Simulation summary

Calculations on NiCu3 in Pm-3m with r²SCAN (remark: doubtful) yield a N(E) within ~0.2 eV of EF of 0.508 states/eV per atom and an avg. Fermi velocity vF of 4.599 10⁵ m/s.